DFT results

HSE06 gives In<sub>2</sub>B<sub>3</sub>P<sub>5</sub> (Imm2) (constrained to the Ga<sub>2</sub>B<sub>3</sub>P<sub>5</sub> lattice) a theoretical band gap of 0.00 eV.
TASK predicts that Ga<sub>2</sub>Al<sub>3</sub>P<sub>3</sub>As<sub>2</sub> (R3m) (biaxially strained by +1% in the (0001) plane, cell otherwise fixed) has a theoretical band gap of 2.21 eV.
PBEsol gives PbHg3Te4 (P-43m) a theoretical band gap of 0.00 eV.
PBEsol predicts that LaZr2Ir2 (I4/mmm) (at 3 GPa) has a theoretical band gap of 0.00 eV.
DSH predicts that KRbNa<sub>2</sub>Se<sub>2</sub> (P4mm) has a theoretical band gap of 3.94 eV.
BEEF-vdW predicts that LaPbO (P4/nmm) has a theoretical band gap of 0.00 eV.
r²SCAN predicts that Cs<sub>3</sub>PS<sub>3</sub> (R3m) has a theoretical band gap of 2.76 eV.
WC gives Y<sub>2</sub>ZrAl<sub>6</sub> (P6/mmm) (constrained to the Sc<sub>2</sub>ZrAl<sub>6</sub> lattice) a theoretical band gap of 0.00 eV.
HSE06+D3(BJ) gives Hf2PtSe6 (P-3m1) a theoretical band gap of 0.27 eV.
HSE06+D3 gives Sn<sub>3</sub>ZnO<sub>4</sub> (Amm2) a theoretical band gap of 1.35 eV.
LDA+U predicts that SrVF<sub>6</sub> (R-3m) has a theoretical band gap of 1.54 eV.
HSE06 gives MgScZn<sub>4</sub> (Pmmm) a theoretical band gap of 0.00 eV.